DFT results

At the r2SCAN+rVV10 level, S adsorbed on clean Rh(111), coverage 4.0 nm⁻² (0.75 nm² cell) (remark: from a provisional projection; r2SCAN+rVV10's magnetism here may be an artefact) shows a mean ICOHP of the intact back bonds to Rh before the modification (surface Rh bonded to 1 S of the added atoms) of -1.27 eV and a mean ICOHP of the intact back bonds to Rh after the modification (surface Rh bonded to 1 S of the added atoms) of -1.15 eV.